DFT (r2SCAN) run on spinel HgCr₂S₄, at T = 300 K finished: lattice thermal conductivity = 5.8 W/m·K, κ_lat without phonon-isotope scattering = 5.9 W/m·K, lattice contribution to the thermal conductivity with 100 nm grains = 3.8 W/m·K, lattice contribution to the thermal diffusivity = 3.1 mm²/s, constant-volume heat capacity = 1.89 MJ/(m³ K), heat-capacity-weighted anharmonic phonon linewidth as a percentage of frequency = 1.0